Computed values

Q: What does r²SCAN give for WCaO$_4$ (I4$_1$/a, no. 88) (uniaxial strain ∥ [001]: -1.5%)?
A: The mean transverse strain ε$_{trans}$ is 0.341 %.

Task: estimate the rVV10 result for C$_6$H$_4$ClNO$_2$ (P$\bar{1}$, no. 2).
Answer: calculated bandgap 3.21 eV

Task: estimate the DFT-LDA result for NbSbTe (P4/nmm).
Answer: enthalpy of formation -0.02 eV atom⁻¹

Task: estimate the HISS result for Mo$_2$ZrSe$_4$Te$_2$ (Cm, no. 8).
Answer: calculated bandgap 0.00 eV

Q: What does WC give for NaCdPS4 (I-4)?
A: The calculated minimum vertical band gap is 3.253 eV.

Q: What does DFT-LDA give for InTiCl$_6$ (R$\bar{3}$, no. 148)?
A: The density of states N(E) averaged over approximately E$_F$ ± 0.2 eV is 0.327 states/eV per atom, the Hill shear modulus is 23.65 GPa, the polycrystalline Young's modulus (Hill) is 59.30 GPa, the elastic constant C$_{11}$ is 67.55 GPa, the elastic constant C$_{12}$ is 19.63 GPa and the elastic constant C$_{13}$ is 28.93 GPa.

Q: What does DD-r2SCANH give for LaH$_2$Cl (R$\bar{3}$m, no. 166)?
A: The calculated minimum vertical band gap is 4.316 eV.

Task: estimate the PET-OMat-S (machine-learned potential) result for VTi$_3$C$_2$P$_2$ (P$\bar{6}$m2, no. 187) (P$\bar{6}$m2-type order, 20% pairs of dissimilar atoms).
Answer: Hill shear modulus 129.7 GPa, polycrystalline Young's modulus (Hill) 316.4 GPa, ω$_{max}$(Γ) of the simulation cell 593.6 cm^-1, energy difference ΔE with respect to the P3m1 ordered configuration 0.164 meV/atom, ν$_H$ 0.220 and longitudinal sound speed in the polycrystalline material 8.702 km s⁻¹